According to r2SCAN+rVV10, against HSE06's band edges, the C(i) defect in MgTe [F-43m, cubic] has a donor energy level below the bottom of the conduction band of 2.58 eV, an acceptor charge transition level referenced to the VBM of 2.17 eV and a depth of the deepest CTL from the closest band edge of 1.16 eV.
According to a hydrogen-like model (on r2SCAN+rVV10's band mass), the Zn(i) defect in Ag2HgGeTeS3 [Cm, monoclinic] (remark: a hydrogen-like estimate) has a donor energy level below the bottom of the conduction band of 0.01 eV and a depth of the deepest CTL from the closest band edge of 0.04 eV.
According to r2SCAN, against HSE06's band edges, a substitutional Ir impurity at the Bi site in Ba2ErBiO6 [C2/m] (remark: 4f levels left out) has a donor energy level below the bottom of the conduction band of 1.44 eV, an acceptor charge transition level referenced to the VBM of 2.85 eV and a depth of the deepest CTL from the closest band edge of 1.44 eV.
According to r2SCAN, against HSE06's band edges, the Mn(Al) defect in cubic AlP has a donor energy level below the bottom of the conduction band of 1.83 eV, an acceptor charge transition level referenced to the VBM of 0.98 eV, a depth of the deepest CTL from the closest band edge of 0.98 eV, a defect emission peak energy of 1.10 eV and a classical barrier for nonradiative carrier capture of 1.42 eV.
According to a hydrogen-like model (on r2SCAN's band mass), the Li(i) defect in Cu2HgSnSe2S2 [C2, monoclinic] (remark: a hydrogen-like estimate) has a donor energy level below the bottom of the conduction band of 0.00 eV and a depth of the deepest CTL from the closest band edge of 0.00 eV.
According to r2SCAN, against HSE06's band edges, the N(O) defect in Bi2MgO5 [Pbca, orthorhombic] has a donor energy level below the bottom of the conduction band of 0.07 eV and a depth of the deepest CTL from the closest band edge of 0.73 eV.
At the r2SCAN+rVV10, against HSE06's band edges level, the As(i) defect in Bi4GeSe7 [P-3m1, trigonal] shows a donor energy level below the bottom of the conduction band of 0.07 eV, an acceptor charge transition level referenced to the VBM of 0.78 eV and a depth of the deepest CTL from the closest band edge of 0.07 eV.
At the a hydrogen-like model (on r2SCAN+rVV10's band mass) level, the Ag(i) defect in In3AlAs4 [P-43m, cubic] (remark: a hydrogen-like estimate) shows a donor energy level below the bottom of the conduction band of 0.01 eV and a depth of the deepest CTL from the closest band edge of 0.01 eV.